* strontium titanium oxide [Pm-3m, no. 221], cubic perovskite structure, in tension along [111], other stresses relaxed: HSE06 on r²SCAN geometries (remark: in r2SCAN the structure is unstable, or nearly so, even before it's strained; on a coarse k-mesh that may miss the band edges) band gap (at r2SCAN's highest stress) 0.43 eV